DFT results

At the HSE06 on r2SCAN+rVV10 geometries level, a slab model of the orthorhombic Pca21 HfO2 (010) surface (free-standing, 3 cation layers) (polar axis [001], no adsorbates) (remark: not checked against measurements; it may have no barrier to the lower form; only metastable; the k-mesh can miss a band edge) shows an electron affinity Eea of the termination with the higher vacuum energy, using the bulk conduction band edge of 2.69 eV and a depth of the bulk conduction band minimum below vacuum on the lower-vacuum-level side of 2.49 eV.
At the one-shot HSE06 on r2SCAN+rVV10 orbitals and geometries level, a vacuum-separated Hf0.5Zr0.5O2 (010) slab containing 6 cation layers and constructed from the monoclinic structure (space group P21/c) (bare, with alternating planes of hafnium and zirconium) (remark: not checked against measurements; the k-mesh can miss a band edge) shows a depth of the bulk conduction band minimum below the mean vacuum level of the two faces of 3.45 eV.
According to r2SCAN+rVV10, a free-standing (100) film of 8 cation layers cut from tetragonal (P42/nmc) ZrO2 (indexed on a 3.6 × 3.6 × 5.2 Å cell, with 1 × (O added as a peroxide) on each face per 37 Å² cell) (remark: not checked against measurements; it may have no barrier to the lower form; only metastable; the k-mesh can miss a band edge) has a depth of the bulk conduction band minimum below the mean vacuum level of the two faces of 2.37 eV.